Crystal; System; Functional; Remark; Result
glassy Zr₂Al₂O₇; one He atom, diffusion bottleneck of a single cell, in an Al3Zr1O4 ring, centered 1.66 Å from the closest atom of the guest-free glass, closest contact d(He–O) = 1.97 Å; r²SCAN on r²SCAN+rVV10 geometries; "not checked against measurements; a learned potential made the glass"; "barrier to permeation (highest point of the easiest path through the glass, relative to the free gas) 2.01 eV; barrier to diffusion (highest point of the easiest path through the glass, relative to the lowest site) 1.79 eV"
one Ti atom on free-standing pristine monolayer 1H-MoS2; -; r²SCAN+rVV10; this method missed its lab check; "energy relative to the free atom (at the transition state for passing through) -0.17 eV; energy relative to bulk Ti (at the transition state for passing through) 4.71 eV"